beta-Ga2O3 [C2/m], Ti on Ga's site next to a vacancy of Ga, charge +1, spin 1/2, on the Ga site with 4 O at a mean 1.84 Å and the Ga site with 4 O at a mean 1.84 Å, about C2 symmetry, nucleus: Ga with 4 O at 1.82 to 1.87 Å, 3.53 Å from the atom with the most spin, mean of 2 alike; DD-PBE0 on HSE06 geometries (remark: the ground state is unsure; may be spin-contaminated); nuclear quadrupole coupling constant (NQCC) of gallium-69 -24.3 MHz; local spin population from Voronoi analysis 0.004 electrons
wurtzite gallium nitride, platinum interstitial (Pt_i), charge +1, spin 1/2, about C1 symmetry, nucleus: Ga with 4 N at 1.89 to 2.05 Å and 1 Pt at 2.48 Å, 2.48 Å from the atom with the most spin; DD-PBE0 on HSE06 geometries; nuclear quadrupole coupling constant (NQCC) of gallium-69 -30.3 MHz; local spin population from Voronoi analysis 0.003 electrons